r2SCAN predicts that interstitial H near the interface of amorphous HfO2 on amorphous In2O3 (0.9 Å into the amorphous In2O3 from interface 1, bonded to 1 O at charge +1, bonded to 2 In at charge -1, Fermi level at the VBM of amorphous In2O3, against H2 molecules) (remark: one site in one model; not checked against measurements) has an E^f (q = +1) of -2.53 eV.